Calculated properties

GAM predicts that vanadium-site titanium in calcium metavanadate [C2/m] (1 out of 6) has a total magnetization of the cell of 1 μB and a maximum local spin moment of 0.430 μB.

hybrid DFT (HSE06) predicts that chlorine-site sulfur in Cs$_{2}$TaClBr$_{5}$ [I4mm] (1 out of 4) has a DOS within ~0.4 eV of E$_{F}$ of 0.377 states/eV per atom.

PET-MAD-S 1.6 (machine-learned potential) predicts that bismuth-site germanium (site 1 of 2) in bismuth dioxide [Pnna] (1 out of 16) has an energy of substitution of 0.0 eV.

MACE-MPA-0 (machine-learned potential) predicts that the (100) surface of V$_{8}$Cr [I4/mmm] (8.8-Å-thick slab) has an E$_{surf}$ of 2.8 J m-2.

DFT (r2SCAN) predicts that Ti$_{5}$Co$_{7}$ [P-3m1] (remark: doubtful) has a DOS within ~0.4 eV of E$_{F}$ of 1.148 states/eV per atom, a spin polarization P close to the Fermi level of -29.32 %, a Voigt–Reuss–Hill shear modulus of 45.39 GPa, an E$_{Hill}$ of 124.1 GPa, a C11 of 239.8 GPa and a C12 of 132.7 GPa.

DFT (LDA) predicts that Li$_{4}$SnPbS$_{4}$Se$_{2}$ [Cm] (remark: doubtful: it includes the strain energy of another functional's geometry) has an E$_{f}$ of -0.8 eV/atom.

DFT-PBEsol predicts that In$_{2}$ScAgPd$_{2}$ [I4mm] has an E$_{f}$ of -0.5 eV/atom.

hybrid DFT (HSE06) gives silicon-site indium (4-fold site) in Ce$_{2}$Si$_{7}$ [Cmmm] (1 out of 28) (remark: doubtful: it includes the strain energy of another functional's geometry) an energy of substitution of 1.1 eV.

GLLB-SC predicts that a sheet of MoTe2 [P-6m2] (1 layer) has a hole effective mass m$_{h}$* harmonically averaged over directions of 0.646 m0.

SevenNet-0 (machine-learned potential) gives Ta$_{3}$Zn$_{2}$N [P4$_{1}$32] a compression modulus of 217 GPa.

PET-OMat-S (machine-learned potential) gives Ta$_{8}$AgAu$_{3}$ [P1] a compression modulus of 166 GPa.

r2SCAN+SOC gives the (110) surface of IrAu$_{8}$ [I4/mmm] (12.2-Å-thick slab) a vacuum work function of 5.1 eV.

DFT (r2SCAN) predicts that Hf$_{8}$Al [I4/mmm] has an a-axis length of 9.441 Å, a cell length c of 4.323 Å, a crystallographic density D$_{x}$ of 12.54 g/cm3, a mean distance to the closest neighbouring atom of 3.090 Å and a minimum nearest-neighbour distance of 3.086 Å.

PET-OMAD-S (machine-learned potential) gives the (11-20) surface of Ga5P2Sb3 [R3m] (8.3 Å film) an E$_{surf}$ of 0.5 J m-2.

SOGGA gives the (100) surface of Zr$_{2}$Ni$_{2}$Sn [P4$_{2}$/mnm] (7.0-Å-thick slab) (remark: doubtful: it includes the strain energy of another functional's geometry) an E$_{surf}$ of 2.2 J m-2.

DFT (LDA) predicts that the (110) surface of PdAl$_{2}$ [Fm-3m] (18.7-Å-thick slab) has a vacuum work function of 4.7 eV.

DFT (LDA) gives Bi substituting for Se in MgHg3Se4 [P-43m] (1 in 16) (remark: doubtful: it includes the strain energy of another functional's geometry) an energy of substitution of 2.1 eV.

rVV10 predicts that selenium-site chlorine in 2H-niobium diselenide [P6$_{3}$/mmc] (1 out of 16) has an energy of substitution of -1.2 eV.

DFT (r2SCAN) predicts that a neutral Mg-on-Pd antisite in Mg5Pd [P31m] (72-atom cell) has a DOS within ~0.4 eV of E$_{F}$ of 0.346 states/eV per atom.

DFT-PBEsol predicts that Ti2NbPd [P4/mmm] has a theoretical band-gap energy of 0.0 eV.

DFT (r2SCAN) predicts that MgScGa [P6$_{3}$/mmc] has an a-axis length of 4.755 Å and a cell length c of 5.877 Å.

BLYP predicts that MgLaZnIn$_{2}$ [I-4m2] (remark: doubtful: it includes the strain energy of another functional's geometry) has an E$_{f}$ of -0.3 eV/atom.

DFT-PBEsol predicts that monoclinic AlScCu2S2Se2 [C2] has a hole effective mass m$_{h}$* harmonically averaged over directions of 0.880 m0.

DFT-PBEsol gives the (010) surface of PdNiTe [Pnma] (3.7 Å film) an EA of 4.5 eV.